Simulation summary

| Crystal | Symmetry | Functional | Result |
|---|---|---|---|
| MnPtSnO$_{6}$ | P4$_{2}$nm, tetragonal | r2SCAN+U | average manganese spin moment with its induced spin polarisation included 3 μ_B |
| neodymium orthoferrite (NdFeO$_{3}$) | - | r²SCAN | average iron spin moment with its induced spin polarisation included 4.71 μ_B |
| CaMnO3 | I4/mcm | r²SCAN | average manganese spin moment with its induced spin polarisation included 2.93 μ_B |
| FeCrF$_{5}$ | P$\bar{1}$, triclinic | r2SCAN+U | average iron spin moment with its induced spin polarisation included 4 μ_B |